cobalt disilicide in #225, (210)-oriented surface, outer planes as cut: Si2/Co/Si2/Co at depths of 0.0/0.6/1.2/1.8 Å / r2SCAN+rVV10//rev-vdW-DF2 (remark: not checked against measurements) / surface energy (at mid-range chemical potentials): 2.2 J/m^2
vacuum-separated HfO2 (-101) slab containing 8 cation layers and constructed from the monoclinic structure (space group P21/c), with 3 × (O replaced by NH) on each face per 35 Å² cell / one-shot HSE06 on r2SCAN+rVV10 orbitals and geometries (remark: not checked against measurements) / surface energy (mean of both faces, relative to the crystal and free NH3 and H2O at 0 K): 2.7 J/m^2 / energy with respect to the bulk monoclinic (P21/c) phase and isolated NH3 and H2O molecules at 0 K: 740.4 meV per cation / reaction energy ΔE per replacement of O with NH on the pristine film, consuming NH3 and releasing H2O (negative if favourable): 0.912 eV
a free-standing (100) film of 6 cation layers cut from antipolar orthorhombic (Pbca) Hf0.5Zr0.5O2, indexed on a 10.0 × 5.2 × 5.1 Å cell, Hf and Zr in alternate planes, 2×1 cell, bare / HSE06 on r2SCAN+rVV10 geometries (remark: not checked against measurements) / surface energy (mean of both faces): 1.6 J/m^2 / relative energy ΔE referenced to monoclinic P21/c bulk: 510.4 meV per cation / bulk energy of the parent phase with respect to monoclinic P21/c bulk: 55.4 meV per cation / absolute electrostatic potential energy difference between the vacuum regions on either side of the slab: 0.00 eV
free-standing (010) slab of polar orthorhombic (Pca21) ZrO2 with 6 cation layers, polar axis c, with 2 × (O replaced by 2 F) on each face per 27 Å² cell / r2SCAN+rVV10 (remark: not checked against measurements; it may have no barrier to the lower form; only metastable) / surface energy (mean of both faces, relative to the crystal and free HF and H2O at 0 K): -1.0 J/m^2 / energy with respect to the bulk monoclinic (P21/c) phase and isolated HF and H2O molecules at 0 K: -244.7 meV per cation / reaction energy ΔE_r of the pristine film with HF, releasing H2O, per O replaced by 2 F (negative if favourable): -2.590 eV / ΔE above the lowest-energy configuration found for the same film: 86 meV per cation / absolute electrostatic potential energy difference between the vacuum regions on either side of the slab: 1.82 eV / ionisation energy change ΔIE from the bare film (bulk band-edge reference, two-face average): 1.19 eV
substrate-free SnO2 film (tetragonal rutile, P42/mnm) with (100) orientation and 6 layers of cations, 2×1 cell, with 1 NH3 taken up on each face per 30 Å² cell / PBEsol on r2SCAN+rVV10 geometries (remark: not checked against measurements) / surface energy (mean of both faces, relative to the crystal and free NH3 at 0 K): 0.4 J/m^2 / 0 K formation energy E_f relative to bulk rutile (P42/mnm) and NH3(g): 124.3 meV per cation / mean NH3 uptake energy per molecule, relative to the adsorbate-free film (negative if downhill): -1.658 eV
a free-standing (100) film of 6 cation layers cut from rutile (P42/mnm) TiO2, bare / one-shot HSE06 on r2SCAN+rVV10 orbitals and geometries (remark: not checked against measurements) / surface energy (mean of both faces): 0.8 J/m^2
IrSi in Pnma, (102) surface, outer planes as cut: Si/Ir/Si/Si at depths of 0.0/0.3/0.4/0.7 Å, axes: 5.6 × 3.3 × 6.3 Å / rev-vdW-DF2 (remark: not checked against measurements) / surface energy (at mid-range chemical potentials): 2.3 J/m^2 / surface energy (Si-poor limit): 2.5 J/m^2 / surface energy (Si-rich limit): 2.2 J/m^2
IrAl in #221, (110)-oriented surface / optB88-vdW//rev-vdW-DF2 (remark: not checked against measurements) / surface energy: 1.8 J/m^2
β-Ga2O3 film (C2/m phase, (001) orientation, free-standing, 6 cation layers), indexed on a 12.2 × 3.0 × 5.8 Å cell, in-plane lattice relaxed, with areas as cut, bare / one-shot HSE06 on r2SCAN+rVV10 orbitals and geometries (remark: not checked against measurements) / surface energy (mean of both faces): 1.4 J/m^2 / energy relative to the bulk β (C2/m) phase: 277.7 meV per cation
hafnium monosilicide in #62, (100)-oriented surface, outer planes as cut: Si/Hf/Hf/Si at depths of 0.0/0.9/1.9/2.8 Å, axes: 6.9 × 3.8 × 5.2 Å / RPBE//rev-vdW-DF2 (remark: not checked against measurements) / surface energy: 2.3 J/m^2
Rh2Si in Pnma, (010) surface, axes: 5.5 × 3.9 × 7.4 Å / optB88-vdW//rev-vdW-DF2 (remark: not checked against measurements) / surface energy: 2.1 J/m^2
niobium in #229, crystal surface cut parallel to the (6 5 -1) plane, unreconstructed, vicinal to (110) / r2SCAN+rVV10 on rescaled PBEsol geometries (remark: not checked against measurements) / surface energy: 2.6 J/m^2
ScSi in Cmcm, (130) surface, outer planes as cut: Si/Sc/Sc/Si at depths of 0.0/0.4/0.8/1.2 Å, axes: 4.0 × 9.9 × 3.7 Å / optB88-vdW//rev-vdW-DF2 (remark: not checked against measurements) / surface energy: 1.8 J/m^2
nickel disilicide in #225, (100)-oriented surface, outer planes as cut: Ni/Si2/Ni/Si2 at depths of 0.0/1.4/2.7/4.1 Å / rev-vdW-DF2 (remark: not checked against measurements; in this method the crystal is unstable against its neighbouring phases) / surface energy (at mid-range chemical potentials): 1.9 J/m^2 / surface energy (Si-poor limit): 1.9 J/m^2 / surface energy (Si-rich limit): 1.9 J/m^2
a free-standing (100) film of 6 cation layers cut from rock salt (Fm-3m) MgO, bare / HSE06 on r2SCAN+rVV10 geometries (remark: not checked against measurements) / surface energy (mean of both faces): 1.0 J/m^2 / energy relative to the bulk rock salt (Fm-3m) phase: 178.1 meV per cation / absolute electrostatic potential energy difference between the vacuum regions on either side of the slab: 0.01 eV
copper in #225, (465)-oriented surface, unreconstructed, vicinal to (111) / RPBE on rescaled PBEsol geometries (remark: not checked against measurements) / surface energy: 1.2 J/m^2; vs observed: Cu (Fm-3m): mean surface energy = 1.72 J/m² (solid at melting point)